[r2SCAN on HSE06 geometries] monoclinic HfO2 in P21/c, interstitial C, charge +1, spin 1/2, about C1 symmetry, nucleus: O with 1 C at 1.42 Å and 3 Hf at 2.17 to 2.38 Å, 1.42 Å from the atom with the most spin: oxygen-17 quadrupole coupling constant (QCC) = -6.99 MHz, integrated spin magnetization in the atom's Voronoi volume = 0.090 electrons
[r2SCAN] amorphous In-Zn mixed oxide with a molar In-to-Zn ratio of 2:1, O atom (bonded to 4 In at 2.16 to 2.41 Å), pristine, quenched model 2 (remark: such values missed their lab check; a learned potential made the glass; the sign means little, as η is near 1): oxygen-17 quadrupolar coupling C_Q = 2.20 MHz, quadrupole asymmetry parameter η = 0.91
[scalar-relativistic r2SCAN] an isolated pair of neutral N and Tc atoms, lowest electronic state found, spin-unrestricted: ⟨S²⟩(R = 0.45 Å) = 0.00, ⟨S²⟩(R = 0.5 Å) = 0.00, ⟨S²⟩(R = 0.6 Å) = 0.00, ⟨S²⟩(R = 0.7 Å) = 0.00, ⟨S²⟩(R = 0.8 Å) = 0.00, ⟨S²⟩(R = 0.9 Å) = 0.00
[ωB97M-V/C-PCM//B3LYP-D4 with no outer waters and a literature proton hydration energy] the aqueous equilibrium [TeO(HO2)(OH)4]⁻ ⇌ [TeO2(HO2)(OH)3]²⁻ + H⁺, ligand, in any protonation state: peroxide (remark: the same calculation in ωB97M-V/SMD missed its lab check): acidity constant pK_a at 25 °C = 14.5
[RPBE ΔSCF on r2SCAN+rVV10 geometries] Mo(110)-(2×1)-O (θ = 1/2, 3-fold hollow sites), C atom (bonded to 3 H and Al; one of 2 alike) of intact adsorbed AlMe3, adsorption density 0.89 nm⁻² (remark: its lab check passed, but had no case like this; at best metastable, as a reacted form is lower): E_B(C 1s) (E_F = 0, calibrated to one experimental line) = 283.16 eV
[PBEsol] anatase TiO2 with 1 Ba for Ti and 2 interstitial H in 16 formula units, lowest arrangement found, stress-free, space group C2, the ideal anatase cell's axes a ≤ b (remark: not checked against measurements; includes local shifts around the defects): average Ti polar off-centering along a = 0.023 Å, mean polar displacement Δ_Ti along b = 0.023 Å, mean Ti polar displacement along the c axis = 0.000 Å, ionic polarisation (point-charge model, formal valences) = 3.0 μC/cm2
[HSE06 on r2SCAN+rVV10 geometries] layered hexagonal (held flat) ZnO with Mg on 16.7% of the cation sites, clamped to the wurtzite phase's (0001) plane at +2% biaxial strain, one quasi-random Zn40Mg8O48 cell (remark: not checked against measurements): energy above the wurtzite film = 163.9 meV per formula unit
[harmonic transition-state theory on rev-vdW-DF2] CNH2* → NH2* + C* on Si-terminated tetragonal MoSi2(112) (remark: this method missed its lab check on barriers; the surface itself rearranges): log10 of the reverse rate constant in s⁻¹ at 300 °C, per site at unit coverages = -0.1
[r2SCAN+rVV10//rev-vdW-DF2] reaction of adsorbed HI with adsorbed O to give adsorbed OH and adsorbed I on the Al-terminated (110) surface of Al3Ti (remark: not checked against measurements): Δ_rE for separately adsorbed species = -0.85 eV
[PBE0-D3(BJ)//ωB97X-D3(BJ)] encounter complex in the gas-phase protolytic reaction of NbF5 with CH3OH yielding Nb(CH3O)F4 and HF, multiplicity = 1 (remark: not checked against measurements): ΔH(298 K) relative to separated reactants = -85.6 kJ mol⁻¹
[CCSD(T)//ωB97X-D3(BJ)] electron-impact ion-pair formation from gas-phase SiOClBr giving SiOBr⁺ and Cl⁻ (remark: not checked against measurements): reaction threshold energy from thermochemistry at 0 K = 9.72 eV
[ωB97X-D3(BJ)] the reactant complex of the gas-phase protolysis CuCl + HCOOH → Cu(HCOO) + HCl, singlet: interatomic distance R(Cu-Cl) for the bond cleaved during the reaction = 2.08 Å, Mayer bond order for the copper–chlorine bond that undergoes cleavage in the reaction = 0.95, interatomic distance R(H-O) for the bond cleaved during the reaction = 0.98 Å, Mayer bond order for the hydrogen–oxygen bond that undergoes cleavage in the reaction = 0.91, separation of the copper and oxygen atoms between which the reaction forms a bond = 1.94 Å, Mayer bond order of the Cu–O bond formed in the reaction = 0.42
[HISS] Si dangling bond back-bonded to three O atoms near the interface of SiO2 on Si0.75Ge0.25(001) strained to Si, 3.6 Å into the amorphous SiO2 from interface 2, total charge 0, reaction: Si-H + H2O → Si-OH + H2 (remark: one path at one site in one model; an end point may not be fully relaxed; the path dips below its start; not checked against measurements): activation barrier in the forward direction = 1.70 eV
[PBEsol on r2SCAN geometries] MoP in P-6m2, copper diffusing by the vacancy mechanism, Mo-site substitutional–vacancy pair, vacancy also on the Mo site (remark: the same calculation in r2SCAN missed its lab check; a structure wasn't relaxed in its final electronic state; a saddle isn't fully relaxed): activation energy of diffusion at a fixed vacancy concentration = 3.77 eV
[optB88-vdW//rev-vdW-DF2] surface reaction SiHN(C(CH3)(NCH3))(CH3)(ads) → Me-amd(ads) + SiH(ads) on Ru(0001), Me-amd: N,N'-dimethylacetamidinate (remark: not checked against measurements): Δ_rE for separately adsorbed species = -0.15 eV
[r2SCAN on r2SCAN+rVV10 geometries] vacuum-separated ZrO2 (100) slab containing 6 cation planes and constructed from the non-centrosymmetric orthorhombic structure (space group Pca2_1), polar axis [001], HF-covered surfaces (1 HF/26 Å² each) (remark: not checked against measurements): E_surf (mean of both faces, relative to the crystal and free HF at 0 K) = 0.05 J m⁻², excess energy over the bulk monoclinic (P21/c) polymorph and free HF molecules at 0 K = 64.4 meV per cation, E(parent bulk) − E(monoclinic P21/c bulk) = 50.0 meV per cation, ΔE per adsorbed HF with respect to the clean film (negative when adsorption is favored) = -2.331 eV